First-principles data

Y₃Fe₂Au (#123), on the lattice of Y3Ru2Au by DFT-r2SCAN -> mean density of states in a window of roughly ±0.2 eV centred on EF 1.222 states/eV per atom, spin polarization ratio near the Fermi energy -55.39 %, largest local magnetic moment (spin contribution) 2.426 μ_B
Ca₂Ta₂O₇ (#12) by MACE-MPA-0 (machine-learned potential) -> formation energy from the elements -3.22 eV atom⁻¹
Ti₆MnCo (#65) by DFT-r2SCAN -> calculated density 5.536 g/cm^3, mean nearest-neighbour distance 2.625 Å
Ni₃Te₄ (#166) by DFT-HSE06 -> formation energy from the elements -0.15 eV atom⁻¹
ZrFeCo₄ (#216) by EAM (force field) (remark: without LO-TO splitting) -> highest Γ-point phonon frequency 448 cm^-1
TiVMo2O6 (R3), -2% uniaxial strain along [0001] by DFT-HSE06 (remark: doubtful) -> magnetization M 0.10 μ_B/atom
Ni4Pd3In3 (P2/m) by MACE-MPA-0 (machine-learned potential) -> lowest zone-center optical phonon frequency (negative if imaginary) 60.61 cm^-1
TaPt₂Al₅ (#139) by MACE-MPA-0 (machine-learned potential) -> formation energy from the elements -0.61 eV atom⁻¹
RbTlP (C2/m) by PET-MAD-S 1.6 (machine-learned potential) -> formation energy from the elements -0.31 eV atom⁻¹
Zr₅Ir₄Co (#123) by SevenNet-l3i5 (machine-learned potential) -> elastic tensor component C44 27.31 GPa, Voigt-Reuss-Hill Poisson ratio ν_VRH 0.445
Zr3Pt2Si4 (C2/m) by PET-OMat-S (machine-learned potential) -> arithmetic mean of the Voigt and Reuss shear moduli 66.25 GPa, VRH Young's modulus 174.7 GPa, Voigt-Reuss-Hill Poisson ratio ν_VRH 0.318, longitudinal wave speed cL in a polycrystal 5.410 km s⁻¹, transverse elastic wave velocity in the polycrystal 2.793 km s⁻¹, elastic Debye temperature θD 363.1 K
BeS (#136) by DFT-PBEsol -> calculated band gap Eg 3.11 eV [measured: BeS (F-43m): band gap 5.5 eV]